compound & space group & case & method & remark & result \\
\hline
Al₂Y & Fd3̄m, No. 227 & oxygen interstitial adjacent to an yttrium vacancy & r2SCAN meta-GGA & not checked against measurements & formation energy above that of the most favorable O site, at the Al-rich extreme where the formation energy of a native defect falls to zero 0.19 eV; formation energy above that of the most favorable O site, at the Y-rich extreme where the formation energy of a native defect falls to zero 2.88 eV; formation energy above that of the most favorable O site, for chemical potentials at the middle of their allowed range 1.54 eV \\
silanol-terminated SiO₂(101) in the α-cristobalite structure, α_OH = 4.9 OH/nm² (single silanols only) & - & reaction O-Ni(C5H5)* + H2 → O-NiH* + CpH (co-reactant's ligand exchange; following O-H* + NiCp2 → O-Ni(C5H5)* + CpH; the grafted Ni is bonded to one O of the surface), periodic surface cell, 1.63 nm² & r2SCAN+rVV10 & - & transition-state interatomic distance of the H–C bond made in the reaction 1.55 angstrom; transition-state interatomic distance of the Ni–H bond made in the reaction 1.44 angstrom; TS bond length of the H–H bond that is cleaved 2.15 angstrom; length of the shortest of 5 scissile Ni–C bonds in the TS geometry 2.00 angstrom; length of the longest of 5 scissile Ni–C bonds in the TS geometry 2.19 angstrom; ν_i(TS), lower bound 676 cm-1 \\
non-crystalline SiO₂ with 1 mol of OH per 6 mol of Si (simulation cell Si₃₆O₇₅H₆) & - & reaction Si-OH + CH3OH → Si-OCH3 + H2O of one molecule with one Si-OH bond, attack at Si in 4-fold O coordination, leaving O attached to 1 H and 1 Si with a bond angle of 121°, at one 1.61 Å bond selected for a low-energy TS & transition-state theory on r2SCAN+rVV10 & not checked against measurements; the glass is a bond-switching model; the highest of 2 saddles; includes a lasting rearrangement of the glass; no tunnelling or back reaction & lg r at 400 °C (reaction frequency r per bond in s⁻¹, gas uptake equilibrated at 1 bar) -0.4; lg r at 900 °C (reaction frequency r per bond in s⁻¹, gas uptake equilibrated at 1 bar) 1.7 \\
HZO & Pc, No. 7 & aluminum dopant on a hafnium site adjacent to an aluminum dopant on a zirconium site, polar orthorhombic phase, Hf and Zr in alternate (001) planes, charge -1, spin 1/2, about C1 symmetry, nucleus: O with 1 Al at 1.99 Å, 1 Zr at 2.40 Å and 1 Hf at 2.42 Å, with the most spin & HSE06 hybrid DFT & this charge is never the stable one & spin-up minus spin-down p occupation in the atom's PAW sphere 0.675 electrons \\
non-crystalline In-Zn oxide of metal composition In:Zn = 1:2 & - & O atom (bonded to 1 In and 3 Zn at 1.98 to 2.08 Å), quenched sample no. 4, free of defects & r2SCAN with semicore states & such values missed their lab check; a learned potential made the glass & C_Q(¹⁷O) 3.49 MHz \\
fourth transition state in the aqueous cleavage of the Zr-O bond of Zr(OH)3-OSi(OH)3 (a cluster model of a silicate of Zr) by H2O2 (keeping its O-O bond) & - & 3 further explicit waters, etchant at 1 mol/L, a path on which the metal first binds the new group; at this point: 2 H transfers & ωB97M-V/SMD//B3LYP-D4 & - & Wiberg index of the scissile Zr–O bond to the leaving group 0.30; IAO-derived charge of the zirconium center 1.71 e; partial charge on the leaving oxygen from intrinsic atomic orbital analysis -0.91 e \\
reaction Co(iPr-dad)2* → Co(CH3CH(CH3)NCHCNCH(CH3)CH3)(iPr-dad)* + H* on Si-terminated CoSi2(111) precovered with 0.7 iPr-dad per nm² & - & 1.49 nm² cell, iPr-dad: 1,4-diisopropyl-1,4-diazabutadiene & rev-vdW-DF2 & - & d_TS(C-H), breaking bond 1.43 angstrom; TS imaginary mode frequency with a frozen slab (absolute value) 906 cm-1; Bader charge on the adsorbate in the transition state (net) -0.41 e; zero-point energy correction to the forward activation energy -0.12 eV \\
Cu(cyclo[CCHCHCHCH]) adsorbed on Al/Cu-terminated θ-CuAl2(101) & - & - & optB88-vdW//rev-vdW-DF2 & the same calculation in rev-vdW-DF2 missed its lab check & formation energy referenced to solid Cu and gas-phase CH₄ and H₂ 5.85 eV \\